Computed values

When the Ru_Al–F_Al pair (with F off-center) in cubic Al (aluminum) [Fm-3m] (supercell of 108 sites, pair distance 4.35 Å, ideal sites 2.82 Å apart, no shared host neighbours, F with 3 neighbouring Al) is calculated with r2SCAN, the shortest F-Al distance is 1.94 Å and the displacement of F off the lattice site is 1.57 Å. We ran r2SCAN on interstitial F at the (101)[010] symmetric tilt grain boundary in θ-CuAl2 (4.34 solute atoms per nm²) (remark: a lower structure of the clean boundary exists; the solute changed the boundary's structure) and found that its shortest F-Al distance is 1.80 Å and its expansion normal to the boundary, relative to the clean one is 0.44 Å. We ran r2SCAN on interstitial F diffusion in tetragonal TiAlN2 [I41/amd] (at rest F takes a site of N and pushes that atom out, at the highest saddle for diffusion in three dimensions, F next to 1 Al and 1 Ti and 2 N) and found that its shortest F-Al distance is 1.62 Å, its shortest F-Ti distance is 1.92 Å, its shortest F-N distance is 2.02 Å, its distance of F from the nearest ideal Al site is 1.08 Å and its length of F's hop is 2.15 Å. We ran r2SCAN on interstitial F at the Σ3 (112)[1-10] symmetric tilt grain boundary in CsCl-type NiAl (4.98 solute atoms per nm²) (remark: the solute changed the boundary's structure) and found that its shortest F-Al distance is 1.91 Å, its shortest F-Ni distance is 2.16 Å, its Bader charge of the F solute is -1.05 e and its expansion normal to the boundary, relative to the clean one is 0.65 Å. We ran r2SCAN on the D022 Al3Nb(112) / 7.3 F atoms per nm² / D022 Al3Nb(112) junction (written bottom/top, close-packed rows ∥, the two leads aligned with each other) (remark: an idealized interface; a lower structure may exist) and found that its shortest F-Al distance is 1.74 Å and its shortest F-Nb distance is 2.20 Å.